| compound | symmetry | theory | formation enthalpy [eV per atom] |
|---|---|---|---|
| trigonal GaSiSb | P-3m1 | r²SCAN+SOC | -0.01 |